## MgIn2Se4 (magnesium indium selenide) [I-42m, #121]
DFT (r2SCAN) results
volume: 29 Å³ per atom

## Ca6AgAuAl4 [I4/mmm]
HSEsol results
volume: 25 Å³ per atom